DFT results

cubic Laves phase HfCr$_{2}$ was studied in HSE06 hybrid DFT, where its atomic volume equals 14 Å³/atom.

intermetallic CrCoCuIn in P4/mmm (m/n superlattice, m = 2, n = 2) was studied in PET-OMat-S (machine-learned potential), where its atomic volume equals 14 Å³/atom.